Crystal & Method & Remark & Dissociation energy at 0 K [eV] \\
\hline
removal of C2H4 from gaseous Mo(C2H4)(CO)4 to leave Mo(CO)4 & B2GP-PLYP-D3(BJ)//ωB97X-D3(BJ) & not checked against measurements & 1.39 \\